r2SCAN run on LiNi2Si (space group Fm-3m) (remark: not checked against measurements) finished: open-sheet share of the Fermi surface area = 82 %, closed hole pocket share of the Fermi surface area = 18 %
r2SCAN run on cubic Al1 Li2 Pd1 (space group F-43m, #216) (remark: not checked against measurements) finished: open-sheet share of the Fermi surface area = 79 %, closed hole pocket share of the Fermi surface area = 21 %
r2SCAN run on Cu2ScAl (space group Fm-3m) (remark: not checked against measurements) finished: closed electron pocket share of the Fermi surface area = 41 %, closed hole pocket share of the Fermi surface area = 59 %
r2SCAN run on tetragonal Al3 Ru2 (space group I4/mmm, #139) (remark: not checked against measurements) finished: open-sheet share of the Fermi surface area = 100 %